CuIrTi (Cmcm), in the unit cell of TiCoCu
functional: PBEsol
lowest zone-centre optic mode frequency (negative when imaginary): 68.58 cm⁻¹